Computed values

At the HSE06 on r2SCAN geometries level, an O atom (bonded to 2 Ga and 1 Zn at 1.83 to 2.00 Å) (the higher in coupling of 2 such) in amorphous GaZnO_x (Ga/Zn = 1/2) (melt-quench model no. 4, without defects) (remark: such values missed their lab check; a learned potential made the glass) shows a nuclear quadrupole coupling constant C_Q of ¹⁷O of 5.57 MHz.

At the r2SCAN meta-GGA level, an O atom (bonded to 1 In, 1 Ga and 1 Zn at 1.84 to 2.05 Å) in amorphous 3:2:1 indium-gallium-zinc oxide (melt-quench model no. 6, without defects) (remark: such values missed their lab check; a learned potential made the glass) shows a nuclear quadrupole coupling constant C_Q of ¹⁷O of 5.34 MHz and a quadrupolar asymmetry of 0.51.

According to HSE06 on r2SCAN geometries, an O atom (bonded to 3 Ga at 1.82 to 1.90 Å) (the lower in coupling of 2 such) in amorphous In-Ga oxide (In:Ga = 1:5) (defect-free, quenched sample 4) (remark: such values missed their lab check; a learned potential made the glass) has a nuclear quadrupole coupling constant C_Q of ¹⁷O of 4.13 MHz.

At the r2SCAN meta-GGA level, an O atom (bonded to 3 In; 3.27 Å from the defect) at interstitial H (charge -1; as H on metal; nearest metals Ga at 1.6 Å, In at 2.1 Å, In at 2.6 Å, In at 3.2 Å and In at 3.5 Å) in amorphous InGaO_x (In/Ga = 2/1) (remark: such values missed their lab check; a learned potential made the glass; usually not the lowest form at this charge) shows a nuclear quadrupole coupling constant C_Q of ¹⁷O of 4.71 MHz and a quadrupolar asymmetry of 0.18.

According to LAK on r2SCAN geometries, an O atom (bonded to 2 In and 1 Ga; to 3 In and 1 Ga without the defect; 2.61 Å from the defect) at interstitial H (charge +1; as a hydroxyl; nearest metals Ga at 2.4 Å, In at 2.6 Å, In at 2.7 Å, In at 2.9 Å and Ga at 3.1 Å) in amorphous InGaO_x (In/Ga = 1/2) (remark: such values missed their lab check; a learned potential made the glass) has a nuclear quadrupole coupling constant C_Q of ¹⁷O of 5.13 MHz.

According to r2SCAN meta-GGA, an O atom (bonded to 4 Zn; 4.00 Å from the defect) at interstitial H (charge -1; as a hydroxyl; nearest metals In at 2.4 Å, Zn at 2.5 Å, Zn at 2.5 Å, In at 2.6 Å and Zn at 3.4 Å) in amorphous InZnO_x (In/Zn = 1/2) (remark: such values missed their lab check; a learned potential made the glass; it may ionize in a larger cell; metals trap two of the electrons, and in HSE06 such forms are almost never as stable as charge +1) has a nuclear quadrupole coupling constant C_Q of ¹⁷O of 2.58 MHz and a quadrupolar asymmetry of 0.79.

According to HSE06 on r2SCAN geometries, an O atom (bonded to 1 In, 1 Ga and 1 Zn at 1.86 to 2.11 Å) in amorphous In-Ga-Zn oxide (In:Ga:Zn = 1:4:1) (defect-free, quenched sample 8) (remark: such values missed their lab check; a learned potential made the glass) has a nuclear quadrupole coupling constant C_Q of ¹⁷O of 4.37 MHz.

According to HSE06 on r2SCAN geometries, an O atom (bonded to 2 In and 1 Zn; 3.30 Å from the defect) at an O vacancy (charge 0; the missing O was bonded to 3 In and 1 Zn; nearest metals In at 1.6 Å, In at 2.1 Å, In at 2.4 Å, Zn at 2.7 Å and In at 3.7 Å) in amorphous InZnO_x (In/Zn = 2/1) (remark: such values missed their lab check; a learned potential made the glass; it may ionize in a larger cell) has a nuclear quadrupole coupling constant C_Q of ¹⁷O of 5.37 MHz.

At the r2SCAN meta-GGA level, an O atom (bonded to 2 In, 1 Ga and 1 Zn; 3.99 Å from the defect) at interstitial H (charge -1; as a hydroxyl; nearest metals In at 2.7 Å, In at 2.7 Å, In at 2.7 Å, In at 2.8 Å and Ga at 3.1 Å) in amorphous 3:1:1 indium-gallium-zinc oxide (remark: such values missed their lab check; a learned potential made the glass; metals trap two of the electrons, and in HSE06 such forms are almost never as stable as charge +1; includes a lasting rearrangement of the glass) shows a nuclear quadrupole coupling constant C_Q of ¹⁷O of 1.66 MHz and a quadrupolar asymmetry of 0.20.

At the LAK on r2SCAN geometries level, an O atom (bonded to 2 Ga and 1 Zn; 2.81 Å from the defect) at an O vacancy holding one H (charge -1; as H on metal; the missing O was bonded to 2 Ga and 1 Zn; nearest metals Ga at 1.8 Å, Ga at 1.9 Å, Ga at 3.1 Å, Ga at 3.1 Å and Zn at 3.3 Å) in amorphous Ga-Zn oxide (Ga:Zn = 2:1) (remark: such values missed their lab check; a learned potential made the glass; metals trap two of the electrons) shows a nuclear quadrupole coupling constant C_Q of ¹⁷O of 4.07 MHz.

According to r2SCAN meta-GGA, an O atom (bonded to 3 Ga; 1.81 Å from the defect) at an O vacancy (charge 0; the missing O was bonded to 3 Ga; nearest metals Ga at 1.5 Å, Ga at 1.5 Å, Ga at 2.0 Å, Ga at 3.2 Å and Zn at 3.3 Å) in amorphous GaZnO_x (Ga/Zn = 5/1) (remark: such values missed their lab check; a learned potential made the glass) has a nuclear quadrupole coupling constant C_Q of ¹⁷O of -5.51 MHz and a quadrupolar asymmetry of 0.83.

According to HSE06 on r2SCAN geometries, an O atom (bonded to 2 In and 2 Zn at 1.92 to 2.24 Å) in amorphous 10:1:1 indium-gallium-zinc oxide (melt-quench model no. 6, without defects) (remark: such values missed their lab check; a learned potential made the glass) has a nuclear quadrupole coupling constant C_Q of ¹⁷O of 1.59 MHz.

At the HSE06 on r2SCAN geometries level, an O atom (bonded to 2 Ga and 1 Zn; 2.48 Å from the defect) at interstitial H (charge -1; as a hydroxyl; nearest metals Ga at 2.3 Å, Ga at 2.4 Å, In at 2.5 Å, Ga at 2.6 Å and In at 2.9 Å) in amorphous 1:2:1 indium-gallium-zinc oxide (remark: such values missed their lab check; a learned potential made the glass; metals trap two of the electrons, and in HSE06 such forms are almost never as stable as charge +1; includes a lasting rearrangement of the glass) shows a nuclear quadrupole coupling constant C_Q of ¹⁷O of 6.04 MHz.

According to HSE06 on r2SCAN geometries, an O atom (bonded to 3 In and 2 Zn; 3.41 Å from the defect) at interstitial H (charge +1; as a hydroxyl; nearest metals Zn at 2.4 Å, In at 2.7 Å, In at 2.8 Å, In at 3.0 Å and In at 3.5 Å) in amorphous InZnO_x (In/Zn = 5/1) (remark: such values missed their lab check; a learned potential made the glass) has a nuclear quadrupole coupling constant C_Q of ¹⁷O of 1.84 MHz.

According to HSE06 on r2SCAN geometries, an O atom (of a hydroxyl; neighbours Zn at 2.06 Å (which has 4 O), Zn at 2.07 Å (4 O), Zn at 2.12 Å (4 O); H at 0.972 Å; 0.97 Å from the defect) at interstitial H (charge +1; as a hydroxyl; nearest metals Zn at 2.3 Å, Zn at 2.4 Å, Zn at 2.5 Å, Zn at 2.8 Å and In at 3.3 Å) in amorphous InZnO_x (In/Zn = 1/3) (remark: such values missed their lab check; a learned potential made the glass; includes a lasting rearrangement of the glass) has a nuclear quadrupole coupling constant C_Q of ¹⁷O of -5.18 MHz and a quadrupolar asymmetry of 0.84.

According to r2SCAN meta-GGA, an O atom (bonded to 2 In and 1 Ga; 3.39 Å from the defect) at an O vacancy (charge +2; the missing O was bonded to 1 In and 2 Ga; nearest metals In at 1.9 Å, Ga at 2.5 Å, Ga at 2.6 Å, Ga at 3.0 Å and Ga at 3.3 Å) in amorphous 2:3:1 indium-gallium-zinc oxide (remark: such values missed their lab check; a learned potential made the glass) has a nuclear quadrupole coupling constant C_Q of ¹⁷O of 5.69 MHz and a quadrupolar asymmetry of 0.23.